Calculated properties

According to PET-OMAD-S (machine-learned potential), SnCdSTe [P2_1/m] has a shear modulus (Hill average) of 19.55 GPa, a Young's modulus (Hill average) of 52.23 GPa, a Poisson's ratio (Hill average) of 0.336, a longitudinal speed of sound in a polycrystal of 3.506 km/s, a transverse speed of sound in a polycrystal of 1.742 km/s and an elastic Debye temperature of 198.6 K.

According to r2SCAN meta-GGA, CdSiBr6 [R-3] has a shear modulus (Hill average) of 14.89 GPa, a Young's modulus (Hill average) of 38.02 GPa, an elastic constant C11 of 43.01 GPa, an elastic constant C12 of 14.56 GPa and an elastic constant C13 of 20.67 GPa.

At the DFT (PBEsol) level, PbMg2F6 [P-31m] shows a shear modulus (Hill average) of 29.99 GPa, a Young's modulus (Hill average) of 78.98 GPa, an elastic constant C11 of 119.7 GPa, an elastic constant C12 of 57.17 GPa and an elastic constant C13 of 54.41 GPa.

At the PET-OMat-S (machine-learned potential) level, AlNiPt2Co2 [C2/m] shows a shear modulus (Hill average) of 75.97 GPa, a Young's modulus (Hill average) of 201.1 GPa, a Poisson's ratio (Hill average) of 0.324, a longitudinal speed of sound in a polycrystal of 4.791 km/s, a transverse speed of sound in a polycrystal of 2.447 km/s and an elastic Debye temperature of 347.6 K.

At the EAM (force field) level, Fe3Pt4Co [I4/mmm] (remark: not the ground state) shows a shear modulus (Hill average) of 59.06 GPa, a Young's modulus (Hill average) of 162.5 GPa, a highest zone-centre vibration of the computed cell of 236.8 cm⁻¹, a Poisson's ratio (Hill average) of 0.376, a longitudinal speed of sound in a polycrystal of 4.273 km/s and a transverse speed of sound in a polycrystal of 1.905 km/s.

According to MACE-MPA-0 (machine-learned potential), NbTaBa4O9 [P3c1] has a shear modulus (Hill average) of 21.86 GPa, a Young's modulus (Hill average) of 59.03 GPa, an elastic constant C11 of 138.8 GPa, an elastic constant C12 of 85.73 GPa, an elastic constant C13 of 26.58 GPa and an elastic constant C33 of 82.31 GPa.

At the SOGGA level, wurtzite mercuric sulfide shows a shear modulus (Hill average) of 15.53 GPa, a Young's modulus (Hill average) of 42.99 GPa, an elastic constant C11 of 84.44 GPa, an elastic constant C12 of 54.92 GPa, an elastic constant C13 of 45.90 GPa and an elastic constant C33 of 94.02 GPa.

At the SevenNet-l3i5 (machine-learned potential) level, Mn2NbV3 [P4/mmm] shows a shear modulus (Hill average) of 49.45 GPa, a Young's modulus (Hill average) of 136.5 GPa, an elastic constant C11 of 286.8 GPa, an elastic constant C12 of 176.8 GPa, an elastic constant C13 of 164.0 GPa and an elastic constant C33 of 191.0 GPa.

According to Stillinger-Weber (force field), CdHg3Se2Te2 [R3m] has a shear modulus (Hill average) of 18.09 GPa, a Young's modulus (Hill average) of 48.05 GPa, an elastic constant C11 of 72.41 GPa, an elastic constant C12 of 34.19 GPa, an elastic constant C13 of 32.50 GPa and an elastic constant C33 of 76.76 GPa.

At the r2SCAN meta-GGA level, BaLaPt [P4/nmm] shows a shear modulus (Hill average) of 7.58 GPa, a Young's modulus (Hill average) of 21.27 GPa, an elastic constant C11 of 53.43 GPa, an elastic constant C12 of 24.86 GPa, an elastic constant C13 of 28.97 GPa and an elastic constant C33 of 55.60 GPa.

At the SevenNet-0 (machine-learned potential) level, Cu3PtMg4 [P4/mmm] shows a shear modulus (Hill average) of 19.32 GPa, a Young's modulus (Hill average) of 53.73 GPa, an elastic constant C11 of 124.9 GPa, an elastic constant C12 of 39.14 GPa, an elastic constant C13 of 79.93 GPa and an elastic constant C33 of 88.36 GPa.

According to DFT (PBEsol), AlGaInN3 [P3m1] has a shear modulus (Hill average) of 82.36 GPa, a Young's modulus (Hill average) of 212.4 GPa, an elastic constant C11 of 297.8 GPa, an elastic constant C12 of 105.5 GPa and an elastic constant C13 of 87.01 GPa.

According to PET-OMat-S (machine-learned potential), magnesium gallium selenide (MgGa2Se4) [P-42m] has a shear modulus (Hill average) of 20.34 GPa, a Young's modulus (Hill average) of 51.77 GPa, an elastic constant C11 of 58.84 GPa, an elastic constant C12 of 38.74 GPa, an elastic constant C13 of 24.29 GPa and an elastic constant C33 of 52.63 GPa.

According to DFT (PBEsol), Hg2MgTe3 [Imm2] has a shear modulus (Hill average) of 12.93 GPa, a Young's modulus (Hill average) of 34.98 GPa, a Poisson's ratio (Hill average) of 0.353, a longitudinal speed of sound in a polycrystal of 2.947 km/s and a transverse speed of sound in a polycrystal of 1.405 km/s.

At the PET-OMat-S (machine-learned potential) level, TiIrCuIn [F-43m] shows a shear modulus (Hill average) of 20.14 GPa, a Young's modulus (Hill average) of 57.92 GPa, an elastic constant C11 of 159.1 GPa, an elastic constant C12 of 153.2 GPa, an elastic constant C44 of 53.80 GPa and a Poisson's ratio (Hill average) of 0.438.

At the PET-OMat-S (machine-learned potential) level, Ta5Mn4Ni [P4/mmm] shows a shear modulus (Hill average) of 83.58 GPa, a Young's modulus (Hill average) of 223.2 GPa, an elastic constant C11 of 380.9 GPa, an elastic constant C12 of 136.2 GPa, an elastic constant C13 of 163.7 GPa and an elastic constant C33 of 339.1 GPa.